## WAs [I41md]
r²SCAN results
V/N: 16.3 Å3/atom